Simulation summary

HSE06 ΔSCF on r2SCAN geometries gives the H_i–N_O center in wurtzite zinc monoxide (charge 0, atom: N with 1 H at 1.03 Å and 4 Zn at 2.02 to 2.03 Å, part of the defect) (remark: such values missed their lab check) a N 1s BE shift referenced to the nitrogen-on-oxygen defect with charge -1 of 2.17 eV.
r2SCAN ΔSCF on r2SCAN+rVV10 geometries gives an N atom (in C12H34N4Zr; bonded to 2 C and Zr; one of 2 alike) of reacted Zr(NEtMe)4 (turned into C12H34N4Zr (with H2 from the slab, on O)) on α-cristobalite SiO2(101) surface with 4.9 single silanol groups per nm² (coverage 0.61 per nm²) (remark: not checked against measurements; other products may be lower) a N 1s core-level shift (CLS) referenced to N bonded to 2 C and Zr in a free Zr(NMeEt)4 molecule of 1.00 eV, an initial-state part of the N 1s shift (relative to N bonded to 2 C and Zr in gaseous Zr(NEtMe)4) of 1.58 eV and a final-state (screening) part of the N 1s shift (relative to N bonded to 2 C and Zr in gaseous Zr(NEtMe)4) of -0.58 eV.
PBEsol ΔSCF on r2SCAN+rVV10 geometries gives an N atom (bonded to 2 C and In, and to Zn of the surface) of intact adsorbed In(NMe2)3 on bare, unpassivated amorphous InGaZnO4 (coverage 0.86 per nm²) (remark: not checked against measurements; one small patch, and a learned potential made the glass) a core-level N 1s binding-energy shift (relative to N bonded to 2 C and In in gaseous In(NMe2)3) of 1.08 eV.
PBEsol ΔSCF on r2SCAN+rVV10 geometries predicts that an N atom (bonded to H and 2 C, and to Si of the surface) of intact adsorbed HNEtMe on bare Si(100) p(2×2) surface with tilted dimers (coverage 0.85 per nm²) (remark: not checked against measurements) has a core-level N 1s binding-energy shift (relative to N bonded to H and 2 C in gaseous HNEtMe) of 1.41 eV.
r2SCAN ΔSCF on r2SCAN+rVV10 geometries predicts that an N atom (bonded to 2 C and Ta; N-C 1.46 Å, N-Ta 2.04 Å; one of 3 alike) of intact adsorbed Ta(NMe2)5 on clean Si-Co-Si trilayer-terminated CoSi2(111) (coverage 0.91 per nm²) (remark: not checked against measurements; at best metastable, as a reacted form is lower; the hole is probably overscreened in this small cell) has a core-level N 1s binding-energy shift (relative to N bonded to 2 C and Ta in gaseous Ta(NMe2)5, 1.44, 1.45 and 2.03 Å from its heavy neighbours, after adding the adsorbate-free surface's work function) of 0.70 eV and a final-state (screening) part of the N 1s shift (relative to N bonded to 2 C and Ta in gaseous Ta(NMe2)5, 1.44, 1.45 and 2.03 Å from its heavy neighbours, after adding the adsorbate-free surface's work function) of -1.63 eV.
HSE06 ΔSCF on r2SCAN geometries gives the Ga_i–P_N center in hexagonal gallium mononitride (charge +1, atom: N with 5 Ga at 1.99 to 2.18 Å, 2.2 Å from the defect) (remark: such values missed their lab check) an EB(N 1s) − EB(N 1s, perfect crystal) of 0.76 eV.
r2SCAN ΔSCF on r2SCAN+rVV10 geometries predicts that an N atom (in C6H18N3Sn; bonded to 2 C and Sn, and to Ti of the surface; one of 2 alike) of reacted Sn(NMe2)4 (split into C6H18N3Sn (on Ti) and C2H6N (on Ti)) on clean TiN(100) surface (coverage 0.86 per nm²) (remark: not checked against measurements; other products may be lower; the hole is probably overscreened in this small cell) has a vacuum-referenced N 1s binding-energy shift (using the adsorbate-free surface work function) relative to N bonded to 2 C and Sn in gaseous Sn(NMe2)4 of -1.82 eV and a final-state (screening) part of the N 1s shift (relative to N bonded to 2 C and Sn in gaseous Sn(NMe2)4, after adding the adsorbate-free surface's work function) of -1.89 eV.
r2SCAN ΔSCF on HSE06+D3(BJ) geometries gives an N atom (bonded to 3 B at 1.44 Å; 1.8 Å into the h-BN from the interface) in a stack of h-BN on monolayer MoS2 (remark: atoms' shifts narrowly missed their lab check; one small model of the interface) a core-level N 1s binding-energy shift (relative to the mean line inside the h-BN) of -0.08 eV.
HSE06 ΔSCF predicts that an N atom (bonded to 1 H at 1.02 Å and 2 Si at 1.74 to 1.75 Å; 2.1 Å from the defect's centre; 2.0 Å into the amorphous Si3N4 from the interface at the Ga face (0001) of GaN) at an N vacancy (charge +1; 3.7 Å into the amorphous Si3N4 from the interface at the Ga face (0001) of GaN) in a stack of Si3N4/GaN system (polar GaN orientations) (remark: atoms' shifts narrowly missed their lab check; one small model of the interface; includes a wider rearrangement of the stack) has a change in the same atom's N 1s binding energy on introducing the defect of -0.61 eV.
HSE06 ΔSCF predicts that an N atom (bonded to 1 H at 1.00 Å and 3 Ga at 1.95 to 1.96 Å; bonded to the added H; 6.2 Å into the GaN from the interface at the N face (000-1) of GaN) at interstitial H (charge +1; 5.2 Å into the GaN from the interface at the N face (000-1) of GaN) in a stack of SiO2/GaN system (polar GaN orientations) (remark: atoms' shifts narrowly missed their lab check; one small model of the interface) has a N 1s XPS peak shift towards higher binding energy from the mean peak position inside defect-free GaN of 1.20 eV.
HSE06 ΔSCF on r2SCAN geometries predicts that the Mg_Si defect in β-trisilicon tetranitride (charge -2, atom: N with 2 Si at 1.65 Å and 1 Mg at 1.94 Å, 1.9 Å from the defect) (remark: such values missed their lab check) has a N 1s XPS chemical shift vs. the equivalent site in the defect-free crystal of -2.70 eV and a N 1s core-level binding energy shift relative to the average over N sites in the perfect crystal of -2.60 eV.
r2SCAN ΔSCF predicts that the H_i–B_Al center in wurtzite aluminium nitride [P63mc, hexagonal] (charge +1, atom: N with 1 B at 1.53 Å and 3 Al at 1.95 to 1.99 Å, 1.5 Å from the defect) (remark: such values missed their lab check) has an EB(N 1s) − EB(N 1s, perfect crystal) of 1.37 eV, an initial-state N 1s binding-energy shift with respect to the pristine crystal of 1.47 eV and a screening contribution to the N 1s binding-energy shift with respect to the pristine crystal of -0.10 eV.
RPBE ΔSCF on r2SCAN+rVV10 geometries predicts that an N atom (in C2H7N, which has no bond to the surface; bonded to H and 2 C) of reacted Sn(NMe2)4 (split into C6H18N3Sn (on Ru) and C2H7N (with H from the slab, with no bond to the surface)) on Ru(0001) with one fcc-bound H atom per top-layer Ru atom (coverage 0.99 per nm²) (remark: not checked against measurements; other products may be lower; a charge-transfer final state, so the main line may lie higher) has a vacuum-referenced N 1s binding-energy shift (using the adsorbate-free surface work function) relative to N bonded to 2 C and Sn in gaseous Sn(NMe2)4 of 0.29 eV.
PBEsol ΔSCF on r2SCAN+rVV10 geometries predicts that an N atom (in C2H7N, which has no bond to the surface; bonded to H and 2 C) of reacted Hf(NMe2)4 (split into C6H18HfN3 (on Hf and O) and C2H7N (with H from the slab, with no bond to the surface)) on hydroxylated monoclinic HfO2 (-111) facet with 2.3 terminal OH and 2.3 μ-OH groups per nm² (coverage 0.76 per nm²) (remark: not checked against measurements; other products may be lower) has a N 1s core-level shift with respect to N bound to 2 C and Hf in gas-phase Hf(NMe2)4 of 1.01 eV.
PBEsol ΔSCF on r2SCAN geometries gives the H_i–V_Si center in sinoite (disilicon dinitride oxide) (charge -3, atom: N with 2 Si at 1.62 Å, 1.8 Å from the defect) (remark: such values missed their lab check) an EB(N 1s) − EB(N 1s, perfect crystal) of -4.37 eV.
PBEsol ΔSCF on r2SCAN geometries gives the N_O–F_O center in ordered Hf0.5Zr0.5O2 [Pc, monoclinic] (polar orthorhombic phase, Hf and Zr in alternate (001) planes, charge -2, on the O site with 2 Zr at 2.04 to 2.16 Å and 1 Hf at 2.13 Å and the O site with 2 Hf at 2.12 to 2.24 Å and 2 Zr at 2.15 to 2.26 Å, atom: N with 2 Zr at 2.12 to 2.13 Å, 2 Hf at 2.12 to 2.16 Å and 3 O at 2.59 to 2.69 Å, part of the defect) (remark: such values missed their lab check) a N 1s BE shift referenced to the nitrogen-on-oxygen defect with charge -1 of -0.02 eV.